Simulation summary

At the r2SCAN level, NbWCN (P3m1) shows a formation energy of -0.46 eV per atom.

According to PBEsol, delafossite copper(I) gallium oxide (+3.6% uniaxial strain along [0001], other dimensions held) has an electron effective mass of 0.42 m_e.